First-principles data

Calculations on a free-standing (111) film of 8 cation layers cut from monoclinic (P21/c) Hf0.5Zr0.5O2 (Hf and Zr in alternate planes, with 4 H2O taken up on each face per 49 Å² cell) with r2SCAN+rVV10 (remark: not checked against measurements; sensitive to the arrangement of H) yield an average cation Bader charge in cation layer 7 (counted from the surface with the higher vacuum level) of 2.66 e and an average cation Bader charge in cation layer 8 (counted from the surface with the higher vacuum level) of 2.67 e.